First-principles data

Q: What does PBEsol give for GeSi₅C₆ (space group Cm) (on the lattice of PbSi5C6)?
A: The CBM effective mass is 0.30 m₀.

Task: estimate the PBE result for LaY₅O₉ (space group Cm) (-0.8% biaxial strain in the (001) plane).
Answer: CBM effective mass 1.12 m₀

Q: What does mBJ give for Zn₂SiO₄ (zinc silicate) (space group I4̄2d) (-0.75% biaxial strain in the (001) plane)?
A: The CBM effective mass is 0.43 m₀.

Task: estimate the r²SCAN result for MgGeO3 (space group R32) (+1.6% biaxial strain in the (11-20) plane).
Answer: CBM effective mass 0.32 m₀